First-principles data

[DFT (PBEsol)] Ga5PSb4 (#44): E_f = -0.15 eV atom⁻¹